{"compound": "non-crystalline InGaZnO4 formed by cooling at 270 kelvin per picosecond", "system": "O atom (bonded to 3 Ga; 2.75 Å from the defect) at interstitial H (charge +1; as a hydroxyl; nearest metals Zn at 2.6 Å, In at 2.6 Å, In at 2.7 Å, Ga at 3.4 Å and Ga at 3.4 Å)", "method": "r²SCAN", "remark": "not checked against measurements; a learned potential made the glass; without the cell's charged background, about 0.2 eV higher per unit of positive charge; with the core hole its sign may differ", "O 1s XPS binding energy shift (initial-state approximation) referenced to the mean of all O sites in the defect-free film [eV]": -0.34, "initial-state ΔBE(O 1s) vs. the same atom without the defect [eV]": 0.08}